Calculated properties

compound, space group, theory, average DOS within approximately ±0.2 eV of the Fermi level [states/eV per atom]
GeSi₃Ta₂, Amm2, MS-PBEl, 0.274